Calculated properties

Compound, Space group, Method, Cell volume per atom [Å^3/atom]
ordered GaTe0.375Se0.25S0.375, No. 99, DFT-PBE, 24.4
HfHg2Se4, No. 82, DFT-PBEsol, 28.0